DFT results

| crystal | space group | functional | result |
|---|---|---|---|
| PdTe2 | P-3m1 | r2SCAN+rVV10 | total solar absorptance of a smooth, flat surface 25 %; plasmonic figure of merit −ε′/ε″ at 633 nm 1.05; reflectance R at λ = 633 nm 78 %; luminous transmittance in daylight (10 nm film) 21 %; ΔR between polarizations at 633 nm 6 points |
| Ti2GaN | P63/mmc | r2SCAN+rVV10 | total solar absorptance of a smooth, flat surface 45 %; plasmonic figure of merit −ε′/ε″ at 1550 nm 0.00; reflectance R at λ = 1550 nm 60 %; luminous transmittance in daylight (10 nm film) 19 %; ΔR between polarizations at 1550 nm 3 points; intermediate principal plasma energy normalized to the largest 1 |
| FeB-type YPt | - | DFT (r2SCAN) | total solar absorptance of a smooth, flat surface 45 %; plasmonic figure of merit −ε′/ε″ at 633 nm 0.00; reflectance R at λ = 633 nm 42 %; luminous transmittance in daylight (10 nm film) 33 %; ΔR between polarizations at 633 nm 10 points; intermediate principal plasma energy normalized to the largest 0.94 |
| Ca2CuN2 | I4/mmm | DFT (r2SCAN) | total solar absorptance of a smooth, flat surface 72 %; luminous transmittance in daylight (200 nm film) 18 % |
| CrB-type strontium monosilicide | No. 63 | DFT (r2SCAN) | total solar absorptance of a smooth, flat surface 64 %; plasmonic figure of merit −ε′/ε″ at 633 nm 0.00; reflectance R at λ = 633 nm 35 %; luminous transmittance in daylight (10 nm film) 33 % |
| Ni$_3$In$_2$S$_2$ shandite | - | r2SCAN+rVV10 | total solar absorptance of a smooth, flat surface 52 %; plasmonic figure of merit −ε′/ε″ at 633 nm 0.00; reflectance R at λ = 633 nm 40 %; luminous transmittance in daylight (10 nm film) 36 %; ΔR between polarizations at 633 nm 10 points; intermediate principal plasma energy normalized to the largest 1 |
| YRh$_3$Si$_2$ | No. 74 | r2SCAN+rVV10 | total solar absorptance of a smooth, flat surface 46 %; plasmonic figure of merit −ε′/ε″ at 633 nm 0.00; reflectance R at λ = 633 nm 53 %; luminous transmittance in daylight (10 nm film) 23 %; ΔR between polarizations at 633 nm 14 points |
| Au$_2$Zn$_2$Sn | No. 139 | DFT (r2SCAN) | total solar absorptance of a smooth, flat surface 23 %; plasmonic figure of merit −ε′/ε″ at 633 nm 0.97; reflectance R at λ = 633 nm 74 %; luminous transmittance in daylight (10 nm film) 19 %; ΔR between polarizations at 633 nm 16 points; intermediate principal plasma energy normalized to the largest 1 |
| Li3Pt2Sb2 | P-4m2 | DFT (r2SCAN) | total solar absorptance of a smooth, flat surface 28 %; plasmonic figure of merit −ε′/ε″ at 633 nm 3.30; reflectance R at λ = 633 nm 83 %; luminous transmittance in daylight (10 nm film) 73 %; ΔR between polarizations at 633 nm 1 points; intermediate principal plasma energy normalized to the largest 1 |
| NiAs-type titanium monoantimonide | - | DFT (r2SCAN) | total solar absorptance of a smooth, flat surface 52 %; plasmonic figure of merit −ε′/ε″ at 800 nm 0.00; reflectance R at λ = 800 nm 45 %; luminous transmittance in daylight (10 nm film) 24 % |
| Li3Sn | R-3m | DFT (r2SCAN) | total solar absorptance of a smooth, flat surface 53 %; plasmonic figure of merit −ε′/ε″ at 800 nm 0.00; reflectance R at λ = 800 nm 44 %; luminous transmittance in daylight (10 nm film) 45 %; ΔR between polarizations at 800 nm 13 points; intermediate principal plasma energy normalized to the largest 1 |
| MgPd$_2$Si | No. 225 | DFT (r2SCAN) | total solar absorptance of a smooth, flat surface 30 %; plasmonic figure of merit −ε′/ε″ at 800 nm 6.87; reflectance R at λ = 800 nm 93 %; luminous transmittance in daylight (10 nm film) 73 %; ΔR between polarizations at 800 nm 0 points |
| LiMgPt$_2$Sb$_2$ | No. 115 | DFT (r2SCAN) | total solar absorptance of a smooth, flat surface 29 %; plasmonic figure of merit −ε′/ε″ at 633 nm 2.84; reflectance R at λ = 633 nm 82 %; luminous transmittance in daylight (10 nm film) 72 % |
| MgAl2 | I4/mmm | DFT (r2SCAN) | total solar absorptance of a smooth, flat surface 13 %; plasmonic figure of merit −ε′/ε″ at 633 nm 1.48; reflectance R at λ = 633 nm 86 %; luminous transmittance in daylight (10 nm film) 10 %; ΔR between polarizations at 633 nm 15 points; intermediate principal plasma energy normalized to the largest 1 |
| Ra$_2$Cd$_6$As$_5$ | No. 166 | r2SCAN+rVV10 | total solar absorptance of a smooth, flat surface 63 %; plasmonic figure of merit −ε′/ε″ at 1550 nm 0.00; reflectance R at λ = 1550 nm 50 %; luminous transmittance in daylight (10 nm film) 37 %; ΔR between polarizations at 1550 nm 6 points; intermediate principal plasma energy normalized to the largest 1 |
| Sc$_2$In$_6$SnC | No. 166 | DFT (r2SCAN) | total solar absorptance of a smooth, flat surface 18 %; plasmonic figure of merit −ε′/ε″ at 532 nm 1.96; reflectance R at λ = 532 nm 84 %; luminous transmittance in daylight (10 nm film) 13 %; ΔR between polarizations at 532 nm 6 points |